Simulation summary

crystal, case, functional, remark, "effective phonon energy at charge -1, -1/-2 configuration coordinate [meV]", "effective phonon energy at charge -2, -1/-2 configuration coordinate [meV]"
m-HfO₂, "Li atom occupying a Hf lattice site, net magnetization 0 μB (q = -1), 1 μB (q = -2), metastable geometry for q = -2", HISS, one charge is never the lowest (negative U); one vibration describes it poorly; such values missed their lab check, 98, 37